We ran DFT-HSE06 on Y2CSe (R-3m) and found that its computed direct band gap is 0.85 eV. When CuC4H4O4·H2O (Pmn21, no. 31) is calculated with DFT-HSE06, the computed direct band gap is 4.39 eV. We ran DFT-HSE06 on KNbS2 (P63/mmc, no. 194) and found that its computed direct band gap is 1.65 eV and its computed E_gap with SO coupling is 1.36 eV. When BaSrYBiO6 (F-43m, no. 216) is calculated with DFT-HSE06, the computed direct band gap is 3.97 eV. We ran DFT-HSE06 on ordered Ga0.5Al0.5Sb (I-42d, no. 122) and found that its computed direct band gap is 1.57 eV and its computed E_gap with SO coupling is 1.19 eV. We ran DFT-HSE06 on Cs2Li2GeO4 (P-1, no. 2) and found that its computed direct band gap is 5.42 eV and its computed E_gap with SO coupling is 5.32 eV. When Li2SnCl6 (P-31m, no. 162) is calculated with DFT-HSE06, the computed direct band gap is 3.50 eV. When CePa2O7 (R-3m, no. 166) is calculated with DFT-HSE06, the computed direct band gap is 3.23 eV, the crystallographic density Dx is 8.92 g/cc and the energy above the lowest-energy combination of other phases is 0 meV atom⁻¹. When CaPbTi2O6 (Pmn21, no. 31) is calculated with DFT-HSE06, the computed direct band gap is 3.06 eV. When Mg2Ta2O7 (P21/c, no. 14) is calculated with DFT-HSE06, the computed direct band gap is 5.01 eV. We ran DFT-HSE06 on stannite-type Cu2ZnSiS4 and found that its computed direct band gap is 2.55 eV. When Cu2ZnSiS4 (wurtz-stannite, Pmn21) is measured, the smallest direct gap is 3.32 eV (300 K). When NiVO4 (C2/m, no. 12) is calculated with DFT-HSE06, the computed direct band gap is 2.08 eV, the crystallographic density Dx is 4.33 g/cc and the energy above the lowest-energy combination of other phases is 165 meV atom⁻¹.